{"compound": "Cs3As2Cl9", "space_group": "P-3m1", "system": "Ba substituting for Cs (site 2 of 2), 1 in 6", "method": "DFT-HSE06", "remark": "doubtful: the result may have an error that comes from the set-up or the analysis", "mean distance from the doped site to its 12 nearest neighbours [Å]": 3.688}
{"compound": "Au5Cu3", "space_group": "Cmmm, No. 65", "system": "Cd_Au (site 1 of 3), 1 in 20", "method": "DFT-r2SCAN", "mean distance from the doped site to its 12 nearest neighbours [Å]": 2.839, "change in volume per atom [%]": 0.280}
{"compound": "tetragonal SrTiO3", "space_group": "I4/mcm, No. 140", "system": "Bi_Sr, 25% Bi", "method": "DFT-r2SCAN", "remark": "doubtful: the result may have an error that comes from the set-up or the analysis", "mean distance from the doped site to its 12 nearest neighbours [Å]": 2.787}
{"compound": "Ti5Te4", "space_group": "I4/m", "system": "Co substituting for Ti (12-fold site), 10% Co", "method": "DFT-PBEsol", "remark": "doubtful: the cells may differ in a second way, such as a distortion that only some of them made, so their differences needn't come from the stated change", "mean distance from the doped site to its 12 nearest neighbours [Å]": 2.858}
{"compound": "MnFeCo2Ni4", "space_group": "P4/mmm, No. 123", "system": "Ag_Co (next to 4 Mn and 8 Ni), 1 in 8", "method": "DFT-r2SCAN", "mean distance from the doped site to its 12 nearest neighbours [Å]": 2.597}
{"compound": "zeta′-Au5Sn", "system": "Mn_Au (next to 9 Au and 3 Sn), 1 in 20", "method": "DFT-r2SCAN", "mean distance from the doped site to its 12 nearest neighbours [Å]": 2.922, "change in volume per atom [%]": -0.256}
{"compound": "Pt3Al", "space_group": "P4/mbm, No. 127", "system": "Na_Pt (site 3 of 3), 1 in 24", "method": "DFT-r2SCAN", "remark": "doubtful: a label or description may not fit the structure that was computed", "mean distance from the doped site to its 12 nearest neighbours [Å]": 2.823}